| Formula | Case | Method | μ_⊥(TS) − μ_⊥(initial surface) per cell, positive toward the vacuum [e Å] | Hirshfeld charge on the reacting F atom at the transition state [e] | Hirshfeld charge on the reacting O atom at the transition state [e] | Outward surface dipole change per cell from before to after the step, with any gas-phase product removed [e Å] |
|---|---|---|---|---|---|---|
| Ge(111), with one H on each top Ge atom | etch step (*Ge)GeBr3 + HF(g) + H2O(g) → *GeH + GeBr3F(g) + H2O(g) (HF breaking the last Ge-Ge back bond, with H2O as the proton's relay), 1.25 nm² cell | r2SCAN+rVV10 | -0.01 | -0.23 | -0.14 | 0.41 |